Simulation summary

rev-vdW-DF2 gives Zr substituting for one Si atom at a depth of 1.5 Å in Si-terminated CoSi2(111) a height h of Zr above the top atoms of the bare surface of -1.16 Å, a Zr displacement from the ideal lattice site of 0.30 Å, a closest zirconium–cobalt contact distance of 2.45 Å, a closest zirconium–silicon contact distance of 2.66 Å, a q_Bader(Zr) of 1.35 e and a largest atomic displacement in the host lattice of 0.51 Å. harmonic transition-state theory on RPBE//rev-vdW-DF2 predicts that BN* → B* + N* on Ni-terminated δ-Ni2Si(100) (b < a < c setting) (remark: the saddle has no imaginary mode on a rigid slab; the surface itself rearranges) has a decadic logarithm of the forward rate coefficient in s⁻¹ at 200 °C of -5.6, a decadic logarithm of the forward rate coefficient in s⁻¹ at 300 °C of -2.4, a decadic logarithm of the forward rate coefficient in s⁻¹ at 400 °C of -0.2 and a common logarithm of the rate constant of the back reaction in s⁻¹ per site, at 300 °C and unit coverages of 8.0.